{"formula": "Ca3YAl8", "sg": "P3m1, trigonal", "case": "neutral Al on the Ca site (next to 12 Al, 1 Ca and 3 Y), 36-atom host supercell, chemical potentials taken from the elemental phases", "xc": "r2SCAN-L", "remark": "doubtful: it includes the strain energy of another functional's geometry", "formation energy [eV]": 1.59}